gas-phase silylation reaction Si(OCH₃)₄ + SiH₄ → CH₃OSi(OCH₃)(SiH₃)OCH₃ + CH₃OH by CCSD(T)//ωB97X-D3(BJ) (remark: not checked against measurements) => ΔrH(298 K) 138.4 kJ/mol
Ti(NH₂)Br₂* → Ti(HBr)(NH)Br* on N/Ti-terminated TiN(100) by harmonic transition-state theory on rev-vdW-DF2 (remark: this method missed its lab check on barriers; probably too high; only an estimate, as no saddle converged) => log10 of the forward rate coefficient in s⁻¹ at 200 °C -14.6, log10 of the forward rate coefficient in s⁻¹ at 300 °C -9.4, log10 of the forward rate coefficient in s⁻¹ at 400 °C -5.8, lg(k_rev/s⁻¹) at 300 °C 9.6
individual Mo ad-atom on Mo(110) whose topmost layer has one in four atoms replaced by Ag by transition-state theory on PBEsol with r²SCAN+rVV10's prefactor (remark: not checked against measurements; the added element's arrangement is assumed; the prefactor is assumed, and may be tenfold off) => rate per path of the adatom exchange mechanism with a surface-layer atom at 25 °C 9.1e-14 s⁻¹, rate per path of the adatom exchange mechanism with a surface-layer atom at 100 °C 1.5e-08 s⁻¹, rate per path of the adatom exchange mechanism with a surface-layer atom at 250 °C 0.013 s⁻¹, rate per path of the adatom exchange mechanism with a surface-layer atom at 400 °C 25 s⁻¹
orthorhombic Ni₂Si in Pnma, Pᵢ defect by LAK + defect scattering theory (remark: not checked against measurements; may not be converged with the cell's size; a host atom left its site as it relaxed) => isotropic average of the dilute-limit defect resistivity per at.% 32.9 μΩ cm per at.%